DFT results

Mo in place of one Ru atom 3.9 Å below the stepped Ru(10-15) surface | RPBE on rescaled rev-vdW-DF2 geometries (remark: the same calculation in rev-vdW-DF2 missed its lab check on pure metals) | substitutional formation energy E_form (Mo supplied by solid molybdenum, Ru removed to solid ruthenium): -0.34 eV
F substituting for one Ti atom 1.0 Å beneath the Si-terminated (021) surface of C49-TiSi2, axes a < c < b, F relaxes off the site | BEEF-vdW on rescaled rev-vdW-DF2 geometries (remark: the same calculation in rev-vdW-DF2 missed its lab check on pure metals; the real surface would probably be partly covered by its own adatoms; metastable, as the impurity lies over 1 eV lower away from the site) | substitution energy of F for Ti (F referenced to gas-phase HF minus ½ H2, Ti to solid Ti): 2.77 eV | E_seg (vs. equivalent site 4.5 Å deep, negative when this site is preferred): -1.51 eV
Ga in place of one Co atom in the top plane of the ferromagnetic Co(0001) surface | rev-vdW-DF2 (remark: this method missed its lab check on pure metals) | E_sub (Ga from GaH3(g) − 3/2 H2(g), Co to FM bulk Co): -2.73 eV | E_seg (vs. equivalent site 4.0 Å deep, negative when this site is preferred): -0.88 eV
indium substituted for one aluminum atom 2.7 Å beneath the aluminum-terminated (110) surface of gamma TiAl, planes indexed using the cell with four atoms | rev-vdW-DF2 (remark: this method missed its lab check on pure metals) | formation energy of substitutional In at the Al site relative to InH3(g) − 3/2 H2(g) and Al(s): -1.53 eV | E_seg (vs. equivalent site 5.5 Å deep, negative when this site is preferred): -0.02 eV
substitutional B on the Ti site in amorphous TiN, averaged over sites | r²SCAN (remark: not checked against measurements; a learned potential made the glass) | substitution energy with bulk B and bulk Ti as reference states: 2.87 eV
Ge in place of one Pd atom 3.9 Å below the Pd(100) surface | rev-vdW-DF2 (remark: this method missed its lab check on pure metals) | substitutional formation energy E_form (Ge supplied by solid germanium, Pd removed to solid palladium): -1.72 eV
Hf_Ir in Ir(111) (site depth 2.2 Å) | BEEF-vdW on rescaled rev-vdW-DF2 geometries (remark: the same calculation in rev-vdW-DF2 missed its lab check on pure metals) | substitutional formation energy E_form (Hf supplied by solid hafnium, Ir removed to solid iridium): -3.11 eV | E_seg (vs. equivalent site 4.4 Å deep, negative when this site is preferred): -0.67 eV
Si-terminated NiSi2(111) surface with one Si atom at 4.6 Å depth replaced by Nb | RPBE on rescaled rev-vdW-DF2 geometries (remark: the same calculation in rev-vdW-DF2 missed its lab check on pure metals) | substitutional formation energy E_form (Nb supplied by solid niobium, Si removed to solid silicon): 0.60 eV
B on Ta's site in amorphous Ru50Ta50, mean over sites | RPBE on r2SCAN geometries (remark: not checked against measurements; a learned potential made the glass; only 2 sites gave a value) | substitution energy with bulk B and bulk Ta as reference states: 1.09 eV
substitutional Mg at the Si site 0.3 Å below the Ni/Si-terminated NiSi(111) surface, lattice parameters b < a < c | BEEF-vdW on rescaled rev-vdW-DF2 geometries (remark: the same calculation in rev-vdW-DF2 missed its lab check on pure metals) | substitutional formation energy E_form (Mg supplied by solid magnesium, Si removed to solid silicon): -0.16 eV | E_seg (vs. equivalent site 4.9 Å deep, negative when this site is preferred): -0.72 eV
Si_Cu in Cu(100) (site depth 3.6 Å) | RPBE on rescaled rev-vdW-DF2 geometries (remark: the same calculation in rev-vdW-DF2 missed its lab check on pure metals) | substitutional formation energy E_form (Si supplied by solid silicon, Cu removed to solid copper): -0.24 eV | E_seg (vs. equivalent site 5.4 Å deep, negative when this site is preferred): 0.01 eV
Cu in place of one Al atom in the top plane of the Al-terminated Al3Ta(110) surface | r2SCAN+rVV10 on rescaled rev-vdW-DF2 geometries (remark: the same calculation in rev-vdW-DF2 missed its lab check on pure metals) | substitutional formation energy E_form (Cu supplied by solid copper, Al removed to solid aluminum): 0.66 eV | E_seg (vs. equivalent site 5.3 Å deep, negative when this site is preferred): 0.03 eV